Simulation summary

phosphosilicate glass with one P to eight Si (modelled as Si32P4O74), reaction P-O + HBr → P-Br + H-O of one molecule with one P-O bond, at one 1.54 Å bond picked as typical, with the attacked P bonded to 4 O, and the leaving O to 1 P and 1 Si at an angle of 157° to the bond, with the molecule beside it, before it reacts | r²SCAN+rVV10 (remark: the glass is a bond-switching model) | distance between the attacked P and the leaving O 1.54 Å | distance from the molecule-derived Br to the attacked P site 3.99 Å | separation between the incoming molecule's Br and the transferred H 1.43 Å | O(leaving)–H(transferred) distance 2.54 Å